At the r2SCAN+rVV10 level, Nb2Se9 in P-1, triclinic (remark: without LO-TO splitting) shows a highest zone-center phonon frequency of 327 cm-1.
According to r2SCAN+rVV10, Ba4PbCl10 in R-3m (remark: without LO-TO splitting) has a highest zone-center phonon frequency of 202 cm-1.
At the r2SCAN+U level, AgVS2O8 in R-3, rhombohedral (remark: without LO-TO splitting) shows a highest zone-center phonon frequency of 1258 cm-1.
According to r2SCAN+rVV10, Ba5Ga4Te4S7 in Imm2 (remark: without LO-TO splitting) has a highest zone-center phonon frequency of 389 cm-1.
According to r²SCAN, BaMgSe2O8 in R-3, rhombohedral (remark: without LO-TO splitting) has a highest zone-center phonon frequency of 897 cm-1.
According to r²SCAN, PtCu2Er2Ba3O10 in C2/m, monoclinic (remark: without LO-TO splitting) has a highest zone-center phonon frequency of 638 cm-1.
According to r²SCAN, AlSc3O6 in R-3, rhombohedral (remark: without LO-TO splitting) has a highest zone-center phonon frequency of 708 cm-1.
At the r2SCAN+rVV10 level, Ca3AsBr3 in Pm-3m, cubic (remark: without LO-TO splitting) shows a highest zone-center phonon frequency of 204 cm-1.
At the r2SCAN+U level, Fe2O2(TeO3) in P21/c (remark: without LO-TO splitting) shows a highest zone-center phonon frequency of 773 cm-1.
According to r2SCAN+U, CoCuBaF6 in C2, monoclinic (remark: without LO-TO splitting) has a highest zone-center phonon frequency of 474 cm-1.
At the r²SCAN level, CrMgSr2N4 in Pmmn, orthorhombic (remark: without LO-TO splitting) shows a highest zone-center phonon frequency of 928 cm-1.
At the r2SCAN+U level, CaMnFeF6 in P42nm (remark: without LO-TO splitting) shows a highest zone-center phonon frequency of 475 cm-1.
According to r²SCAN, CrCaTeO6 in P-31c, trigonal (remark: without LO-TO splitting) has a highest zone-center phonon frequency of 739 cm-1.
According to r2SCAN+rVV10, BaHfSe2S in P4/mmm (remark: has imaginary modes; without LO-TO splitting) has a highest zone-center phonon frequency of 327 cm-1.
According to r²SCAN, PtSrF6 in P-31c, trigonal (remark: has imaginary modes; without LO-TO splitting) has a highest zone-center phonon frequency of 634 cm-1.
At the r2SCAN+rVV10 level, AlGaCaSe4 in P4/nbm, tetragonal (remark: without LO-TO splitting) shows a highest zone-center phonon frequency of 395 cm-1.
According to r²SCAN, RbCa2Nb3O10 (rubidium calcium niobate) in P4/mmm, tetragonal (remark: has imaginary modes; without LO-TO splitting) has a highest zone-center phonon frequency of 938 cm-1.
According to r2SCAN+U+rVV10, MnFeS2 in P-4m2 (remark: without LO-TO splitting) has a highest zone-center phonon frequency of 312 cm-1.
At the r²SCAN level, V3Sr5O13 in P63/m, hexagonal (remark: without LO-TO splitting) shows a highest zone-center phonon frequency of 903 cm-1.
At the r²SCAN level, GaInAg2O4 in P-3m1, trigonal (remark: without LO-TO splitting) shows a highest zone-center phonon frequency of 670 cm-1.
According to r2SCAN+rVV10, In2SiF6 in Fmmm, orthorhombic (remark: without LO-TO splitting) has a highest zone-center phonon frequency of 740 cm-1.
According to r²SCAN, SrY2O4 (strontium yttrium oxide) in Cmcm, orthorhombic (remark: without LO-TO splitting) has a highest zone-center phonon frequency of 602 cm-1.
At the r²SCAN level, ordered Ba0.5Ca0.5F2 in P4/mmm, tetragonal (remark: without LO-TO splitting) shows a highest zone-center phonon frequency of 367 cm-1.
According to r²SCAN, CuEuSeF in P4/nmm, tetragonal (remark: without LO-TO splitting) has a highest zone-center phonon frequency of 299 cm-1.
According to r²SCAN, tau-manganese aluminum in P4/mmm, tetragonal (remark: without LO-TO splitting) has a highest zone-center phonon frequency of 321 cm-1.
According to r²SCAN, LaSn2 in Cmmm (remark: without LO-TO splitting) has a highest zone-center phonon frequency of 156 cm-1.
According to r2SCAN+rVV10, In5CuSe8 in P-42m, tetragonal (remark: without LO-TO splitting) has a highest zone-center phonon frequency of 235 cm-1.
According to r2SCAN+rVV10, Au2SrTe2 in I41/amd, tetragonal (remark: has imaginary modes; without LO-TO splitting) has a highest zone-center phonon frequency of 201 cm-1.
According to r²SCAN, ZnRuSbO6 in P42nm (remark: without LO-TO splitting) has a highest zone-center phonon frequency of 785 cm-1.
At the r2SCAN+rVV10 level, TiF4 (titanium tetrafluoride) in Pnma, orthorhombic (remark: without LO-TO splitting) shows a highest zone-center phonon frequency of 836 cm-1.
At the r²SCAN level, Cs2ZnRuC6N6 in Fm-3m, cubic (remark: has imaginary modes; without LO-TO splitting) shows a highest zone-center phonon frequency of 2212 cm-1.
According to r2SCAN+U, NbTiO4 in I41md, tetragonal (remark: has imaginary modes; without LO-TO splitting) has a highest zone-center phonon frequency of 817 cm-1.